First-principles data

Ca$_2$SiS$_4$ (calcium thiosilicate) [P2$_1$/m, no. 11], on the lattice of Sr2SiS4 | GLLB-SC | m$_e$*: 0.94 m_e
NaSb$_3$O$_4$Br$_2$ [Amm2, no. 38] | DFT-r2SCAN | m$_e$*: 0.59 m_e